Calculated properties

scalar-relativistic r2SCAN gives an isolated pair of neutral Mg and Ge atoms (lowest electronic state found, positive if the Ge end is positive) a permanent dipole moment (PDM) at R = 0.2 Å of -0.07 D, a permanent dipole moment (PDM) at R = 0.25 Å of -5.27 D, a permanent dipole moment (PDM) at R = 0.3 Å of -4.10 D, a permanent dipole moment (PDM) at R = 0.35 Å of -1.67 D, a permanent dipole moment (PDM) at R = 0.4 Å of 0.40 D and a permanent dipole moment (PDM) at R = 0.45 Å of 1.20 D. PBE0-D3(BJ) predicts that gaseous ZrCl4(NH3) has a molecular dipole moment of 5.34 D, an ε_HOMO of -8.91 eV, a calculated HOMO-LUMO separation of 6.63 eV, a zero-point vibrational energy (ZPVE) of 114.9 kJ mol⁻¹, a S°(298 K) of 423 J/(mol K) and a harmonic vibrational frequency of the most intense IR band of 395 cm⁻¹. ωB97M-V without VV10//ωB97X-D3(BJ) predicts that gaseous GaO(OH) (name: hydroxooxogallium) has an electric dipole moment of 4.51 D. PBE0-D3(BJ) gives gaseous SiH3(NH2) a molecular dipole moment of 1.26 D, an ε_HOMO of -7.46 eV, a calculated HOMO-LUMO separation of 7.09 eV, a zero-point vibrational energy (ZPVE) of 131.9 kJ mol⁻¹, a S°(298 K) of 264 J/(mol K) and a harmonic vibrational frequency of the most intense IR band of 978 cm⁻¹. PBE0-D3(BJ) predicts that gaseous Ga(NH2)2(NMe2) has a molecular dipole moment of 0.18 D, an ε_HOMO of -5.93 eV, a calculated HOMO-LUMO separation of 5.40 eV, a zero-point vibrational energy (ZPVE) of 347.8 kJ mol⁻¹, a S°(298 K) of 409 J/(mol K) and a harmonic vibrational frequency of the most intense IR band of 340 cm⁻¹. PBE0-D3(BJ) gives gaseous LaF a molecular dipole moment of 2.22 D, an ε_HOMO of -4.08 eV, a calculated HOMO-LUMO separation of 2.44 eV, a zero-point vibrational energy (ZPVE) of 3.3 kJ mol⁻¹, a S°(298 K) of 239 J/(mol K) and a harmonic vibrational frequency of the most intense IR band of 560 cm⁻¹. PBE0-D3(BJ) gives gaseous InCl2 a molecular dipole moment of 2.57 D, an ε_HOMO of -7.11 eV, a calculated HOMO-LUMO separation of 2.65 eV, a zero-point vibrational energy (ZPVE) of 4.5 kJ mol⁻¹, a S°(298 K) of 312 J/(mol K) and a harmonic vibrational frequency of the most intense IR band of 349 cm⁻¹. PBE0-D3(BJ) gives gaseous Cu(EtCp)2 a molecular dipole moment of 0.77 D, an ε_HOMO of -5.38 eV, a calculated HOMO-LUMO separation of 2.56 eV, a zero-point vibrational energy (ZPVE) of 731.1 kJ mol⁻¹, a S°(298 K) of 531 J/(mol K) and a harmonic vibrational frequency of the most intense IR band of 3125 cm⁻¹. ωB97X-D3(BJ) gives gaseous Al(CH3)ClI an electric dipole moment of 1.95 D. ωB97M-V without VV10//ωB97X-D3(BJ) gives gaseous SiH3(CH2Ph) (name: (benzyl)silane) an electric dipole moment of 0.56 D. ωB97M-V without VV10//ωB97X-D3(BJ) predicts that gaseous MeOH (name: methanol) has an electric dipole moment of 1.68 D and an average static electronic dipole polarizability of 3.15 Å^3. PBE0-D3(BJ) gives gaseous LaCl2(NEtMe) a molecular dipole moment of 4.11 D, an ε_HOMO of -6.67 eV, a calculated HOMO-LUMO separation of 4.73 eV, a zero-point vibrational energy (ZPVE) of 290.8 kJ mol⁻¹, a S°(298 K) of 453 J/(mol K) and a harmonic vibrational frequency of the most intense IR band of 2966 cm⁻¹.